DFT results

| formula | space group | method | remark | E_f [eV/atom] |
|---|---|---|---|---|
| MoSeTe | Pm | r²SCAN+rVV10 | doubtful: it includes the strain energy of another functional's geometry | -0.45 |